We ran PBEsol on rhombohedral PbLa2TiO6 (R-3) (remark: doubtful) and found that its electron effective mass is 2.54 electron masses.
When trigonal ordered WS0.75Se1.25 (P3m1) (-1% (0001) biaxial strain) is calculated with LDA, the electron effective mass is 0.46 electron masses.
When orthorhombic GaScAl2O6 (Imm2) is calculated with PBEsol, the electron effective mass is 0.50 electron masses.
When tetragonal NaMnBi (P4/nmm) (+0.75% (110) biaxial strain) is calculated with LDA, the electron effective mass is 1.23 electron masses.
We ran LDA on rhombohedral InScO3 (R3c) and found that its electron effective mass is 0.40 electron masses.
When tetragonal Sr3Hf2SnO9 (P4/mmm) (sheared by +1.8% between the [110] and [001] axes) is calculated with RPBE, the electron effective mass is 0.42 electron masses.
When GaAl7N8 (P3m1) (-2.25% biaxial strain in the (0001) plane, other dimensions held) is calculated with PBE, the electron effective mass is 0.34 electron masses.
When In2GaAlP4 (R3m) (-2.4% uniaxial strain along [11-20]) is calculated with PBE, the electron effective mass is 0.10 electron masses.
We ran LDA on GeSc2Te4 (R-3m) and found that its electron effective mass is 0.77 electron masses.
When trigonal GaSc2N3 (P3m1) is calculated with LDA, the electron effective mass is 0.25 electron masses.
We ran revPBE+D3(BJ) on monoclinic Lu4O3Se3 (Cm) and found that its electron effective mass is 0.66 electron masses.
We ran PBEsol on CsLaAu4O8 (I-4) and found that its electron effective mass is 1.44 electron masses.